DFT results

VIrRh2 (space group P4/mmm), neutral vanadium vacancy, 32-atom simulation cell; DFT-HSE06; DOS within ~0.4 eV of EF 0.514 states/eV per atom